Q: What does HISS give for a Si dangling bond (backed by two Ge and one Si) with Al in place of the Si near the interface of HfO2/SiO2 on Si0.75Ge0.25(001) strained to Si (d = 0.6 Å from interface 4 into Si0.75Ge0.25, lower Si0.75Ge0.25(001)/SiO2 interface) (remark: one site in one model; the defect moves or rebonds away from this site; the same calculation in HSE06 missed its lab check)?
A: The ε(0/-2) − E_VBM, Si0.75Ge0.25 is 0.58 eV.

Q: What does r2SCAN give for the H interstitial at the SiO2/Si0.75Ge0.25(001) interface (Si0.75Ge0.25 strained to Si) (8.3 Å from interface 1 toward the Si0.75Ge0.25 bulk, bonded to 1 Ge and 1 Si when q = +1, to 1 Si when q = -1) (remark: one site in one model; a metastable level in HSE06; the same calculation in HSE06 missed its lab check)?
A: The ε(+1/0) − E_VBM, Si0.75Ge0.25 is 0.45 eV and the ε(0/-1) − E_VBM, Si0.75Ge0.25 is 0.04 eV.

Q: What does TASK give for a Si vacancy near the interface of coherently strained Si0.75Ge0.25 on a Si(001) substrate (site with 4 bonded Si neighbours, 3.4 Å into Si from interface 1) (remark: one site in one model; one charge is only metastable; a nearby site is lower; a lower state of another sort isn't counted; the same calculation in HSE06 missed its lab check)?
A: The ε(+1/0) − E_VBM, Si0.75Ge0.25 is -0.24 eV.